First-principles data

- hexagonal strontium copper arsenide SrCuAs (space group P63/mmc), tin incorporated on the arsenic sublattice, dopant: Sn, 6.25%: r2SCAN meta-GGA computed HOMO-LUMO gap 0.000 eV
- triclinic ordered PbS0.625Se0.375 (space group P-1), bismuth incorporated on the selenium sublattice (site 1 of 2), on 1 of 6 sublattice sites: DFT-LDA computed HOMO-LUMO gap 0.000 eV
- orthorhombic ordered InAs0.25Sb0.75 (space group Pmm2): PBEsol+D3(BJ) computed HOMO-LUMO gap 0.000 eV
- CdZnO2 (space group I-42d), neutral Cd vacancy, 32-atom cell: N12-SX computed HOMO-LUMO gap 0.967 eV, total spin magnetic moment of the cell 2 Bohr magnetons, largest atomic spin magnetic moment 0.409 Bohr magnetons
- tetragonal silver mercury indium telluride AgHg2InTe4 (space group I-42m), bismuth incorporated on the tellurium sublattice, on 1 of 16 sublattice sites: HSE06 hybrid DFT (remark: doubtful: the moment doesn't fit the electron count, so bands are partly filled on this k-mesh) computed HOMO-LUMO gap 0.000 eV, total spin magnetic moment of the cell 0.753 Bohr magnetons, largest atomic spin magnetic moment 0.164 Bohr magnetons
- monoclinic SbSeCl (space group P21/m), neutral selenium on the antimony site, cell size N_atoms = 24: DD-r2SCANH computed HOMO-LUMO gap 0.750 eV, total spin magnetic moment of the cell 1 Bohr magnetons, largest atomic spin magnetic moment 0.273 Bohr magnetons
- cubic TaCoCuAl intermetallic (space group F-43m): AM05 computed HOMO-LUMO gap 0.049 eV
- orthorhombic Hg3SSe2 (space group Cmc21): r2SCAN meta-GGA computed HOMO-LUMO gap 0.000 eV